Computed values

Crystal, Method, Remark, "Enthalpy of activation at 298 K (singlet pathway, from separated reactants) [kJ mol⁻¹]"
the gas-phase ligand exchange NbCl5 + SiH(CH3)3 → NbHCl4 + SiCl(CH3)3, PBE0-D3(BJ)//ωB97X-D3(BJ), not checked against measurements, 35.5